Computed values

crystal & space group & system & functional & remark & electron affinity χ [eV] \\
\hline
YSiO(11-20) & R-3m & 3.8 Å film & EV93 & - & 2.91 \\
PbCsAs(0 1 0) & R3m & 15.3 Å film & DFT (LDA) & - & 2.65 \\
BiNiO$_{4}$(1 1 0) & I4$_{1}$md & 4.7 Å film & DFT-r2SCAN & - & 6.39 \\
Li$_{2}$KSb & - & (010) surface slab, about 14 Å thick (on the ordered crystal's own axes), with Ag for the outermost Li & DFT-PBEsol & - & 2.86 \\
beta-SrCN2 & R-3m & (11-20) surface, 7.9 Å film & N12-SX & - & 1.26 \\
MoGeO4 & I41md & (110) surface, 6.8 Å film & MS1 & - & 4.76 \\
B2NP & P-4m2 & (100) surface, 10.1 Å film & HISS & - & 4.51 \\
SnInScF$_{6}$ & P3 & two-dimensional crystal, 2 layers & v2-sregTM & doubtful & 4.81 \\
SnCl2 & C2/m & sheet, 1 layer & optB86b-vdW & - & 4.21 \\
Y$_{2}$GeCl$_{2}$ & R-3m & two-dimensional crystal, 3 layers & HSE06+D3 & - & 3.90 \\
ordered Hf$_{0.75}$Ti$_{0.25}$S$_{0.75}$Se$_{1.25}$ & Pm & two-dimensional crystal, 2 layers & HISS & - & 5.16 \\
Ag2TeI6 & - & sheet & DFT-r2SCAN & - & 4.37 \\
TaFeSr$_{2}$O$_{6}$(0 1 0) & P2$_{1}$/c & 8.4 Å film & DFT-r2SCAN & not the ground state & 4.40 \\
YScN2 & I41/amd & (001) surface, 9.3 Å film & DFT-r2SCAN & - & 2.76 \\
ordered Mg$_{0.5}$Cd$_{0.5}$Se(0 1 0) & Cm & 6.4 Å film & DFT-r2SCAN & - & 3.58 \\
AlSc$_{2}$Y$_{2}$N$_{5}$(1 1 0) & C2/m & 12.1 Å film & DFT-HSE06 & - & 1.92 \\
NaIO$_{3}$(1 0 0) & Pnma & 6.4 Å film & SCAN+rVV10 & - & 3.13 \\
AlAgS$_{2}$(1 0 0) & Pna2$_{1}$ & 6.6 Å film & DFT-r2SCAN & - & 3.27 \\
Zn$_{2}$Pd$_{3}$O$_{8}$(1 0 0) & C2/m & 9.4 Å film & rMS-RPBEl & - & 4.72 \\
AlAgMg$_{2}$S$_{4}$(1 0 0) & I-42m & 11.3 Å film & HSE12s & - & 4.44 \\
AlGeTe$_{3}$ & P-31m & two-dimensional crystal, 2 layers & vdW-DF-cx & - & 4.15 \\
Y2Zr2O7 & C2/m & (010) surface, 14.1 Å film & DFT-r2SCAN & - & 1.66 \\
KSnBr3 & Cmcm & (100) surface, 8.6 Å film & HISS & - & 2.48 \\
Ga4AlP4Sb & Cm & (010) surface, 3.9 Å film & DFT-r2SCAN & - & 3.61 \\
ordered Mg$_{0.25}$Zn$_{0.75}$S$_{0.25}$Se$_{0.75}$(11-20) & P3m1 & 4.0 Å film & DFT-r2SCAN & - & 3.02 \\
ordered Li$_{2}$S$_{0.5}$Se$_{0.5}$(1 0 1) & P4/mmm & 13.4 Å film & DFT-PBEsol & - & 1.42 \\
BaMg2S3 & Immm & (010) surface, 7.7 Å film & WC & - & 2.74 \\
Ga3N2P & P31m & (10-10) surface, 10.2 Å film & GAM & - & 4.16 \\
ScAgSe2 & P-3m1 & (10-10) surface, 16.7 Å film & MVS & - & 4.60 \\
ZnLi$_{4}$N$_{2}$(11-20) & R-3m & 9.0 Å film & HSEsol & - & 2.32 \\
In6N3PAs2 & P31m & (10-10) surface, 5.8 Å film & DFT-r2SCAN & - & 4.59 \\
ordered In$_{0.4}$Ga$_{0.6}$Sb(1 0 0) & I-4m2 & 4.4 Å film & DFT-r2SCAN & - & 3.94 \\